Calculated properties

PBE run on La2Sb(112) surface (space group #139) finished: surface energy = 0.71 J/m²